Calculated properties

At the HISS level, Zn at the Y position in bixbyite Y2O3 (Y site with O coordination number 6 and average bond distance 2.28 Å, supercell moment 0 μB for charge -1, 1 μB for charge -2) (remark: it has rearranged away from the named sites; one charge is never the lowest (negative U); the host itself traps this carrier about as well; this method missed its lab check) shows an E(-1/-2) - E_VBM of 6.27 eV and an E_CBM - E(-1/-2) of 0.15 eV.

At the r2SCAN+rVV10+SOC level, Ni_Mo + H adatom pair in a suspended 2H-MoS2 monolayer (remark: such values missed their lab check) shows an E(-1/-2) - E_VBM of 2.35 eV, an E_CBM - E(-1/-2) of -0.62 eV and a position of the -1/-2 defect transition level relative to E_vac of -3.78 eV.

According to DFT-HSE06, Be at the Mo position in 2H-MoTe2 in P6_3/mmc (remark: not converged with the cell's size; a charge may not be stable) has an E(+1/0) - E_VBM of 0.08 eV and an E_CBM - E(+1/0) of 1.13 eV.

According to DFT-HSE06, S on N's site next to interstitial H in wurtzite GaN in P63mc (in its lowest form at each charge) (remark: the pair may not be bound; not checked against measurements) has an E(+2/0) - E_VBM of 2.19 eV, a dε(+2/0)/dP, referenced to the VBM of -4 meV/GPa and a pressure coefficient of EC − ε(+2/0) of 42 meV/GPa.

According to HISS, Ir at the Zr position in m-ZrO2 (total magnetic moment 0 μB for q = -1 and 1 μB for q = -2) (remark: one charge is never the lowest (negative U); this method missed its lab check) has an E(-1/-2) - E_VBM of 5.19 eV and an E_CBM - E(-1/-2) of 0.94 eV.

At the DD-RSH-CAM level, Co at the Dy position in Dy2O3 in Ia-3 (lattice site of multiplicity 8 and Wyckoff letter a, bonded to 6 O, bond lengths averaging 2.28 Å) (remark: less sure for a partly filled d or f shell; the host's gap may be too wide; this method missed its lab check) shows an E(0/-1) - E_VBM of 3.10 eV and an E_CBM - E(0/-1) of 3.62 eV.

According to DD-r2SCAN, a defect pair of Sr at the Hf position and a Li interstitial in monoclinic HfO2 in P2_1/c (total magnetic moment 1 μB for q = +2 and 0 μB for q = +1) (remark: the host itself traps this carrier about as well) has an E(+2/+1) - E_VBM of 0.80 eV and an E_CBM - E(+2/+1) of 5.78 eV.

At the DFT-HSE06 level, Pt on Si's site in ZrSiO4 in I41/amd (remark: spin-orbit coupling matters here, and is left out; less sure for a partly filled d or f shell; the host's gap may be too narrow) shows an E(+2/+1) - E_VBM of 0.66 eV, an E_CBM - E(+2/+1) of 5.80 eV, an E(+1/0) - E_VBM of 1.54 eV, an E_CBM - E(+1/0) of 4.91 eV, an E(0/-1) - E_VBM of 3.09 eV and an E_CBM - E(0/-1) of 3.36 eV.

According to G0W0@r2SCAN + r2SCAN+rVV10 relaxation energies, Ag at the In position in In3AlAs4 in P-43m (atomically ordered alloy) (remark: spin-orbit coupling matters here, and is left out; less sure for a partly filled d or f shell; a charge may not be stable; not converged with the cell's size; not checked against measurements) has an E(-1/-2) - E_VBM of 0.81 eV.

According to HISS, Ti on In's site next to a vacancy of O in bixbyite In2O3 in Ia-3 (on the In site with 6 O neighbours at a mean 2.19 Å, net spin 1 μB at charge +2 and 0 μB at charge +1, in a metastable form at charge +1) (remark: a lower state was found; one charge is never the lowest (negative U); the pair isn't bound at some charges; this method missed its lab check) has an E(+2/+1) - E_VBM of 3.18 eV and an E_CBM - E(+2/+1) of 0.36 eV.

According to G0W0@r2SCAN + r2SCAN relaxation energies, Ni at the Nb position in B-Nb2O5 (remark: less sure for a partly filled d or f shell; a charge may not be stable; the host's gap is unsure; not converged with the cell's size; not checked against measurements) has an E(+1/0) - E_VBM of 1.33 eV, an E(0/-1) - E_VBM of 1.11 eV and an E(-1/-2) - E_VBM of 1.75 eV.

At the DFT-HSE06 level, a defect pair of Sn at the Si position and a native O interstitial in low quartz (SiO2) (lowest formation energy configuration for each q) (remark: not checked against measurements) shows an E(+2/+1) - E_VBM of 0.62 eV, a dε(+2/+1)/dP, referenced to the VBM of 21 meV/GPa and a pressure coefficient of EC − ε(+2/+1) of 84 meV/GPa.

At the DFT-HSE06 level, a Ni interstitial in MgZnO2 in Pmc2_1 (atomically ordered alloy) (remark: a lower state may be missing; less sure for a partly filled d or f shell; the host's gap may be too narrow; this method missed its lab check) shows an E(+2/+1) - E_VBM of 2.60 eV, an E_CBM - E(+2/+1) of 1.27 eV, an E(+1/0) - E_VBM of 3.35 eV and an E_CBM - E(+1/0) of 0.51 eV.

At the DFT-r2SCAN level, a defect pair of Ga at the Hf position and an O-site vacancy in HfZrO4 in Pc (O site, 2 Hf + 1 Zr neighbours at a mean 2.11 Å, net moment 0 μB at charge -1 and 1 μB at charge -2) (remark: this method missed its lab check) shows an E(-1/-2) - E_VBM of 4.27 eV and an E_CBM - E(-1/-2) of 0.20 eV.